First-principles data

Compound  Case  Theory  Remark  Result
clean Cu(111)  reaction HfCp(OMe)3 → Hf(OMe)3* + C5H5* (HfCp(OMe)3 = (cyclopentadienyl)trimethoxohafnium), supercell area of 0.88 nm²  r²SCAN+rVV10  crowded by its periodic images  smallest of the 5 scissile hafnium–carbon bond distances at the transition state 2.77 Å; longest of the 5 scissile Hf–C bond lengths in the TS geometry 4.71 Å; minimum possible magnitude of the transition state's imaginary frequency 19 cm^-1; zero-point vibrational energy (ZPVE) correction to the transition-state energy vs separated reactants -0.06 eV
Ru(0001), with a full layer of H in fcc hollows  reaction HfCp(NMe2)3 → Hf(NMe2)3* + C5H5* (HfCp(NMe2)3 = (cyclopentadienyl)tris(dimethylamido)hafnium), 1.01 nm² cell  r²SCAN+rVV10  crowded by its periodic images  smallest of the 5 scissile hafnium–carbon bond distances at the transition state 2.76 Å; longest of the 5 scissile Hf–C bond lengths in the TS geometry 4.78 Å; minimum possible magnitude of the transition state's imaginary frequency 28 cm^-1